Computed values

Mn single atom + 2 V_Se2 (adjacent columns) in free-standing 1H-MoSe2 monolayer by HSE06+rVV10 on r2SCAN+rVV10 geometries (remark: the same calculation in r2SCAN+rVV10 missed its lab check; the path didn't fully converge) => ΔETS for atom permeation, referenced to the gas-phase atom -2.68 eV, saddle-point energy for permeation through the sheet, relative to an adatom on the pristine sheet -2.00 eV
W_Ti-doped cubic SrTiO3 (Pm-3m) at 12.5% Ti-site occupancy (2.1×10^21 cm^-3), periodic array of neutral dopants, at the undoped r2SCAN lattice, no spin-orbit coupling by HSE06 on r2SCAN geometries (remark: this method missed its lab check) => m*_opt (undoped host, rigid bands, same electron concentration) 0.793 m0, unscreened intraband plasma energy ħω_p of the dopant-free host with the Fermi level rigidly shifted to the same electron density 2.70 eV
amorphous In-Zn oxide (In:Zn = 1:1), In atom (bonded to 6 O; 2.79 Å from the defect) at interstitial H (charge -1; as a hydroxyl; nearest metals Zn at 2.5 Å, Zn at 2.7 Å, In at 2.8 Å, In at 2.8 Å and In at 3.0 Å) by LAK on r2SCAN geometries (remark: such values missed their lab check, which had only other elements; a learned potential made the glass; it may ionize in a larger cell; metals trap two of the electrons, and in HSE06 such forms are almost never as stable as charge +1) => quadrupole coupling constant C_Q of ¹¹⁵In 170 MHz
entrance-channel complex of the gas-phase TaF5 + SiCl(CH3)3 → TaClF4 + SiF(CH3)3 exchange reaction, singlet by ωB97M-V//ωB97X-D3(BJ) (remark: not checked against measurements) => H(298 K) − ΣH(free reactants, 298 K) -52.4 kJ/mol
AlN(0001) slab with three F adatoms per four first-layer Al atoms, C atom (bonded to H and 2 C) of intact adsorbed acetylacetone (enol), coverage 1.00 per nm² by HSE06 ΔSCF on r2SCAN+rVV10 geometries (remark: its lab check passed, but had no case like this; the slab has an unscreened polarization field; the slab's own field lowers the top's lines by roughly 0.55 eV against the substrate's; a bond of the surface opens) => binding energy Eb of the carbon 1s level with respect to the vacuum level of the surface without adsorbates (calibrated to one measured line) 290.93 eV
a-GaZnO (Ga:Zn = 2:1), nearest metal to an H on metal at interstitial H (charge -1) by r2SCAN ΔSCF (remark: not checked against measurements; a learned potential made the glass; without the cell's charged background, about 0.2 eV higher per unit of positive charge; some sites include a lasting rearrangement of the glass; most sites probably have a lower form) => Zn 2p BE shift vs. the defect-free film's Zn mean (lowest of 8 Zn sites) -0.33 eV, Eb(Zn 2p, highest of 8 Zn sites) − Eb(Zn 2p, defect-free film mean) 0.75 eV
c-boron nitride, carbon incorporated on the nitrogen sublattice adjacent to silicon incorporated on the boron sublattice, charge +1, spin 1/2, about C3v symmetry, nucleus: N with 3 B at 1.57 Å and 1 Si at 1.69 Å, 2.81 Å from the atom with the most spin, mean of 3 alike by DD-PBE0 on HSE06 geometries (remark: probably depends on the cell's size) => ¹⁴N Fermi contact hyperfine constant 1.21 MHz, ¹⁴N dipolar HFCC A_dip (A∥ = A_iso + 2A_dip) 1.70 MHz, CQ(¹⁴N) -0.75 MHz, net spin within the atom's Voronoi cell 0.024 electrons
Ca-doped t-HfO2 (P42/nmc) with 3.12% cation substitution, 1.56% charge-compensating and 1.56% uncompensated O vacancies per O site, stress-free, one quasi-random Hf31CaO62 cell by PBEsol (remark: not checked against measurements; the tetragonal cell is distorted, and is tetragonal only on average) => mean optical dielectric constant 5.25